Calculated properties

Within EAM (force field), TiPdPtAu [I-4m2] is found to have a bulk modulus of 172 GPa.
Within MACE-MPA-0 (machine-learned potential), Ti$_6$Ge$_2$Si [P$\bar{6}$2m] is found to have a bulk modulus of 152 GPa.
RbTlGeCl5Br [Imm2] was studied in PBEsol, where its bulk modulus equals 16 GPa.
Within PBEsol, Zr$_3$Au$_6$Fe$_2$Co [C2/m] is found to have a bulk modulus of 185 GPa.
Within HISS, InRh$_2$NiC [P4/mmm] is found to have a bulk modulus of 242 GPa.
AuCd2GaTe4 [I-42m] was studied in PBEsol, where its bulk modulus equals 47 GPa.
Within SevenNet-l3i5 (machine-learned potential), MgSrZn$_2$O$_4$ [I$\bar{4}$2m] is found to have a bulk modulus of 82 GPa.
MgTaRuIr [F$\bar{4}$3m] was studied in PET-OMAD-S (machine-learned potential), where its bulk modulus equals 219 GPa.
GaAl$_4$As$_4$Sb [Imm2] was studied in PET-OMAD-S (machine-learned potential), where its bulk modulus equals 62 GPa.
Within LDA, In$_2$PbF$_4$ [I4/mmm] is found to have a bulk modulus of 41 GPa.
Ir$_2$InGa [P4/mmm] was studied in HSE06, where its bulk modulus equals 222 GPa.
SrLaPd2P2 [P-3m1] was studied in PET-MAD-S 1.6 (machine-learned potential), where its bulk modulus equals 75 GPa.
Within SevenNet-l3i5 (machine-learned potential), Mn6N [P-31m] is found to have a bulk modulus of 112 GPa.
Y$_2$VBiO$_8$ [I$\bar{4}$m2] was studied in PBEsol, where its bulk modulus equals 126 GPa.
Within PBEsol, CaNbNO$_2$ [I4cm] is found to have a bulk modulus of 151 GPa.
Ba$_6$MgZnS$_8$ [R32] was studied in MACE-MPA-0 (machine-learned potential), where its bulk modulus equals 38 GPa.
ScLiZnAl [F$\bar{4}$3m] was studied in PBEsol, where its bulk modulus equals 74 GPa.
Within LDA, RbCs2Bi [Fm-3m] is found to have a bulk modulus of 13 GPa.
InB$_3$As$_2$SbP [Pm] was studied in PBEsol, where its bulk modulus equals 71 GPa.
Y3MgPt4Sb4 [P-43m] was studied in PET-OMAD-S (machine-learned potential), where its bulk modulus equals 103 GPa.
Ba$_2$ScAuO$_6$ [Fm$\bar{3}$m] was studied in HSE06, where its bulk modulus equals 153 GPa.
Within r²SCAN, MgPd$_2$Al [Fm$\bar{3}$m] is found to have a bulk modulus of 139 GPa.
CaLuS$_2$ [P4/mmm] was studied in PET-OMAD-S (machine-learned potential), where its bulk modulus equals 74 GPa.
Within HSE06, RhTeS$_2$ [C2/m] is found to have a bulk modulus of 100 GPa.